Compound & Space group & System & Theory & Computed band gap [eV] \\
\hline
YNi$_{4}$Sb$_{2}$ & P4$_{2}$/mnm & (100) surface plane, 11.1 Å slab & hybrid DFT (HSE06) & 0.00 \\